Simulation summary

Q: What does rev-vdW-DF2 give for the band of the antisymmetric C-H stretch of CH3 bonded to Si (6 modes per cell) at the reacting site before the step O-SiMe3* + ZnEt2 → O-ZnEt* + SiMe3Et (earlier: SiMe3(NMe2) binds at O-H and loses NMe2 as HNMe2) on α-cristobalite SiO2(101) slab bearing 4.9 single silanols (≡Si-OH) per square nanometer of surface (computational cell 1.6 nm² in area) (remark: such values missed their lab check in r2SCAN+rVV10)?
A: The harmonic wavenumber (intensity-weighted mean) is 3010 cm-1.